CO adsorbed on bare NiSi(010), in the setting Pnma, whose b is the shortest axis (coverage 0.89 per nm², intact) was studied in vdW-DF2 (remark: the thin slab distorts; the surface is metastable, as it has a lower form), where its shortest bond from adsorbate C to surface Ni equals 1.85 Å.
Within r²SCAN+rVV10, one H2O molecule in amorphous SiBCN with 8 at.% H (Si28B24N54C8H10 model) (at the bottleneck of one simulation cell, centered 2.17 Å from the nearest atom of the unperturbed glass, shortest guest–host contact O···H 2.06 Å) (remark: not checked against measurements; the glass is a bond-switching model; for the intact gas, which may also react with the glass; what the saddle joins is unconfirmed; the barrier is only a lower bound for its path) is found to have a barrier to permeation (highest point of the easiest path through the glass, relative to the free gas) of 0.29 eV, a barrier to diffusion (highest point of the easiest path through the glass, relative to the lowest site) of 1.39 eV and a zero-point correction to the barrier to permeation of 0.10 eV.
Within RPBE//rev-vdW-DF2, the fragmentation of surface-bound CH3NH2 into surface-bound CH3 and NH2 on the silicon-terminated (10-11) face of MoSi2 in its hexagonal form (remark: not checked against measurements) is found to have a reaction energy (each species adsorbed separately) of -0.93 eV.
An O atom (bonded to 4 In; 3.05 Å from the defect) (the higher in shift of 2 such) at an O vacancy holding two H (charge +2; as one H on metal and a hydroxyl; the missing O was bonded to 3 In; nearest metals In at 1.8 Å, In at 2.2 Å, In at 2.3 Å, In at 3.7 Å and In at 3.7 Å) in a-InGaO (In:Ga = 3:1) was studied in r2SCAN (remark: not checked against measurements; a learned potential made the glass; without the cell's charged background, about 0.2 eV higher per unit of positive charge; with the core hole its sign may differ), where its initial-state O 1s binding-energy shift (relative to its element's mean in the defect-free film) equals 0.47 eV and its initial-state O 1s binding-energy shift (relative to the same atom without the defect) equals 0.36 eV.
Within PBEsol, B atoms randomly occupying interstitial sites in tungsten (W) (Im-3m) (c = 3.0/100 per lattice site) is found to have a typical distance from B to the nearest B of 5.16 Å, a typical distance from B to the nearest W of 1.98 Å and a typical distance from W to the nearest W of 2.70 Å.
silver interstitial in amorphous SiO2 (most stable site in each amorphous cell, cell-averaged) was studied in r2SCAN (remark: not checked against measurements; a learned potential made the glass), where its transition level above valence band (+1/0) equals 4.15 eV and its transition level above valence band (0/-1) equals 4.99 eV.
the 180° DW on (10-10) in wurtzite-type Al0.667Mg0.222Ta0.111N (IDB* boundary (zigzag), random-alloy model with 216 sites, one configuration only) was studied in r²SCAN on r²SCAN+rVV10 geometries (remark: not checked against measurements; the walls aren't all flat), where its wall energy equals 198 mJ/m² and its mean barrier for the wall to move one step, held flat equals 318 mJ/m².
the electron-induced loss of a singly charged fluorine cation from gas-phase WF2Cl2 leaving neutral WFCl2 and 2 free electrons was studied in CCSD(T)//ωB97X-D3(BJ) (remark: not checked against measurements), where its thermochemical threshold energy at 0 K equals 22.26 eV.
Within HSE06 (partly with r²SCAN force constants) + T-matrix and Boltzmann transport, a substitutional tungsten dopant (W_Ge) in germanium (Ge) (neutral charge state, spin moment 2 μ_B, defect density 1×10²⁰ cm⁻³, within the RTA at 300 K) (remark: the same calculation in r2SCAN missed its lab check; leaves out scattering by the defect's spin or reorientation; from a small supercell, whose images affect the defect strongly) is found to have a phonon frequency (below which 50% of the heat is carried) of 0.98 THz and a phonon mean free path (below which 50% of the heat is carried) of 910 nm.
Within r²SCAN+rVV10//rev-vdW-DF2, CH2CHCH2 on the (110) surface of molybdenum (remark: the same calculation in rev-vdW-DF2 missed its lab check) is found to have a formation energy (against CH4(g) and H2(g)) of 1.22 eV.
Within LDA, wurtzite-structure ZnO with 16.7% of its cation sites occupied by Mg ((0001) film, in-plane biaxial strain -3%, a single quasi-random Zn40Mg8O48 configuration) (remark: not checked against measurements) is found to have a static permittivity perpendicular to c (at fixed strain) of 8.05 and a static permittivity along c (at fixed strain) of 8.55.
The reaction Ga* + CO(g) → Ga(CO)* at a top Ga atom (originally bonded to 3 F and 2 O) on F-terminated β-Ga2O3(010) (11.6 F/nm²) (in-plane supercell area: 1.37 nm2) was studied in RPBE//r²SCAN+rVV10 (remark: not checked against measurements; the surface is metastable, as it has a lower form), where its reaction energy of the ligand's uptake equals -0.30 eV.
Within r2SCAN, a Zn atom (bonded to 4 O; 3.99 Å from the defect) at an O vacancy holding one H (charge +1; as H on metal; the missing O was bonded to 4 Zn; nearest metals Zn at 1.9 Å, Zn at 2.0 Å, Zn at 2.0 Å, Zn at 2.8 Å and Zn at 3.1 Å) in a-InZnO (In:Zn = 1:5) (remark: such values missed their lab check; a learned potential made the glass) is found to have a quadrupole coupling C_Q of ⁶⁷Zn of 24.4 MHz and a field-gradient asymmetry η of 0.45.
Within LAK on r²SCAN geometries, a Zn atom (bonded to 4 O at 1.93 to 2.09 Å) in InGaZnO4 in the amorphous phase (undefected host, quenched structure no. 7) (remark: such values missed their lab check; a learned potential made the glass) is found to have a quadrupole coupling C_Q of ⁶⁷Zn of 17.9 MHz.
Within r²SCAN+rVV10, the etch step (*Si)2(*SiCl)SiCl + HCl(g) → (*Si)(*SiCl)SiCl2 + *SiH (HCl breaking the Si-Si back bond; biaxially strained by +2%) on chlorine-passivated Si(100)-2×1 surface with one chlorine atom on each dimer atom (lateral cell size: 1.23 nm²) is found to have a zero-point correction to the activation barrier (from the adsorbed state) of -0.04 eV, a zero-point correction to the transition-state energy (relative to the separated reactants) of -0.03 eV, a zero-point correction to the adsorption energy before reaction of 0.01 eV and a zero-point correction to the reaction energy (from the separated reactants to the product) of 0.06 eV.
A Cl atom (in Cl3Sn; bonded to Sn, and to Ir of the surface; one of 3 alike) of reacted SnCl4 (split into Cl3Sn (on Ir) and Cl (on Ir)) on bare Ir(111) (coverage 0.98 per nm²) was studied in RPBE ΔSCF on r²SCAN+rVV10 geometries (remark: its lab check passed, but had no case like this; other products may be lower), where its core-level Cl 2p3/2 binding energy (from the Fermi level, calibrated to one measured line) equals 197.78 eV.